PBEsol on HSE06 geometries predicts that Ge on La's site next to N on O's site in hexagonal La2O3 (P-3m1) (charge +1, spin 1/2, on the O site with 4 La at a mean 2.39 Å, about C1 symmetry, nucleus: La with 7 O at 2.40 to 2.75 Å, 4.98 Å from the atom with the most spin) (remark: this charge is never the stable one; the isotropic part lacks core polarization) has an isotropic hyperfine constant a_iso of ¹³⁹La of 37.0 MHz and a lanthanum-139 axial hyperfine parameter b (with A∥ = a + 2b) of 12.6 MHz.
HSE06 hybrid DFT predicts that La on Al's site next to Y on Al's site in α-Al2O3 (R-3c) (charge +1, spin 1/2, about C1 symmetry, nucleus: La with 10 O at 2.15 to 3.01 Å, part of the defect, 4.1 Å from the atom with the most spin) (remark: the isotropic part lacks core polarization) has an isotropic hyperfine constant a_iso of ¹³⁹La of 51.5 MHz and a lanthanum-139 axial hyperfine parameter b (with A∥ = a + 2b) of 55.0 MHz.